Simulation summary

At the PET-MAD-S 1.6 (machine-learned potential) level, Ba2Zn2SiGa (space group P-6m2) shows a K0 of 39 GPa.

According to vdW-DF2, Ba2ZnSbO6 (space group Fm-3m) has a K0 of 101 GPa.

According to GFN1-xTB (tight binding), TaTi5C3 (space group P31m) has a K0 of 207 GPa.

At the r2SCAN level, MgBe2Se3 (space group Cc) shows a K0 of 68 GPa.

According to PBEsol, InAl2NAs2 (space group Cm) has a K0 of 86 GPa.

According to PET-OMAD-S+D3(BJ) (machine-learned potential), SnSi3Ge2N8 (space group Pm) has a K0 of 148 GPa.

At the MACE-MPA-0 (machine-learned potential) level, Ba2NiCu (space group Amm2) (remark: doubtful: it relaxed to a cell whose proportions differ from the given one's by over 8%) shows a K0 of 12 GPa.

At the HISS level, Mg4NiRh (space group Cmmm) shows a K0 of 62 GPa.